First-principles data

crystal, space group, functional, result
Mo2OsB2, #58, r2SCAN, C11 539 GPa; C12 213 GPa; C13 245 GPa; C22 597 GPa; C23 240 GPa; C33 522 GPa
TiCrSb, #62, r2SCAN, C11 141 GPa; C12 71.7 GPa; C13 55.5 GPa; C22 159 GPa; C23 65.9 GPa; C33 160 GPa
Sr2In2Bi2As, #12, r2SCAN+rVV10, C11 81.5 GPa; C12 10.1 GPa; C13 21.7 GPa; C22 67.8 GPa; C23 27.7 GPa; C33 61.2 GPa
alpha-V5As3, -, r2SCAN, C11 243 GPa; C12 68.4 GPa; C13 49.0 GPa; C33 229 GPa; C44 82.7 GPa; C66 109 GPa
Fe2Co3Ni, #65, r2SCAN, C44 157 GPa; C55 157 GPa; C66 49.6 GPa
Cu3GaSe4, #121, r2SCAN, C11 86.2 GPa; C12 67.6 GPa; C13 64.9 GPa; C33 93.8 GPa; C44 29.3 GPa; C66 29.4 GPa
full-Heusler Co2CrGe, -, r2SCAN, C11 289 GPa; C12 189 GPa; C44 155 GPa
C8H10, #14, r2SCAN+rVV10, C11 16.9 GPa; C12 6.6 GPa; C13 5.1 GPa; C22 15.0 GPa; C23 4.9 GPa; C33 26.4 GPa
Y2Ir5GaB2, #127, r2SCAN, C11 348 GPa; C12 161 GPa; C13 162 GPa; C33 305 GPa; C44 106 GPa; C66 123 GPa
europium(II) hydride, #62, r2SCAN, C11 77.3 GPa; C12 22.0 GPa; C13 22.2 GPa; C22 88.1 GPa; C23 29.9 GPa; C33 93.4 GPa
Y4Cu3O4S4, #121, r2SCAN, C11 178 GPa; C12 64.5 GPa; C13 59.3 GPa; C33 109 GPa; C44 30.7 GPa; C66 60.2 GPa
Ba2CuTeO6, #2, r2SCAN, C45 9.4 GPa; C46 2.8 GPa; C56 8.6 GPa
Sr4AgIn12, #229, r2SCAN, C11 69.6 GPa; C12 25.8 GPa; C44 20.3 GPa
CaMn6P4, P-6m2, r2SCAN, C11 160 GPa; C12 13.5 GPa; C13 27.1 GPa; C33 127 GPa; C44 62.9 GPa
MgAg3Sn, Cmcm, r2SCAN, C11 105 GPa; C12 75.9 GPa; C13 53.9 GPa; C22 85.2 GPa; C23 71.7 GPa; C33 109 GPa
Ti4In5Al2, #10, r2SCAN, C11 156 GPa; C12 45.5 GPa; C13 53.1 GPa; C22 166 GPa; C23 64.8 GPa; C33 169 GPa
Ti4GeC2, Cmcm, r2SCAN, C11 327 GPa; C12 135 GPa; C13 116 GPa; C22 287 GPa; C23 127 GPa; C33 308 GPa
Ca4AgZn3, Pmm2, r2SCAN, C11 41.3 GPa; C12 30.4 GPa; C13 28.4 GPa; C22 60.4 GPa; C23 27.6 GPa; C33 51.9 GPa
RbCdCl3, Pnma, r2SCAN+rVV10, C11 32.0 GPa; C12 19.3 GPa; C13 19.3 GPa; C22 46.6 GPa; C23 18.1 GPa; C33 38.5 GPa
Ag2NiPdF6, #2, r2SCAN+U, C45 0.1 GPa; C46 -0.1 GPa; C56 -1.7 GPa
Mg13Mn, #12, r2SCAN, C44 22.7 GPa; C55 23.9 GPa; C66 21.9 GPa; C15 -2.6 GPa; C25 5.8 GPa; C35 -1.9 GPa
MnAgZn2, #123, r2SCAN, C11 159 GPa; C12 51.0 GPa; C13 92.0 GPa; C33 117 GPa; C44 67.2 GPa; C66 28.5 GPa
Fe2VSe4, #12, r2SCAN, C44 35.2 GPa; C55 23.1 GPa; C66 17.7 GPa; C15 13.0 GPa; C25 9.4 GPa; C35 28.7 GPa
Ba2Pt2In, #71, r2SCAN, C44 18.0 GPa; C55 20.6 GPa; C66 27.3 GPa
C2H4K2N2O5, #14, r2SCAN+rVV10, C11 27.7 GPa; C12 17.7 GPa; C13 20.6 GPa; C22 63.5 GPa; C23 17.2 GPa; C33 33.9 GPa
Ag2In2Se3S, C2, r2SCAN+rVV10, C44 20.0 GPa; C55 11.0 GPa; C66 21.5 GPa; C15 -9.5 GPa; C25 -1.2 GPa; C35 1.1 GPa
RbHgF5, C2/m, r2SCAN, C44 7.9 GPa; C55 9.0 GPa; C66 8.1 GPa; C15 -1.6 GPa; C25 0.3 GPa; C35 -0.3 GPa
manganese bismuth telluride, #166, r2SCAN+rVV10, C11 71.3 GPa; C12 23.5 GPa; C13 20.0 GPa; C33 38.1 GPa; C44 18.9 GPa; C14 6.7 GPa
C12H8O14Sr2, #2, r2SCAN+rVV10, C44 43.9 GPa; C55 11.4 GPa; C66 8.4 GPa; C14 1.5 GPa; C15 -2.7 GPa; C16 1.1 GPa
Mg4Ni7Ge6, #229, r2SCAN, C11 224 GPa; C12 69.5 GPa; C44 77.9 GPa
Cs2Li2TiTe4, #21, r2SCAN+rVV10, C44 11.3 GPa; C55 8.1 GPa; C66 11.3 GPa
Ca2NiPd3, R-3m, r2SCAN, C11 170 GPa; C12 77.1 GPa; C13 65.2 GPa; C33 176 GPa; C44 35.0 GPa; C14 6.8 GPa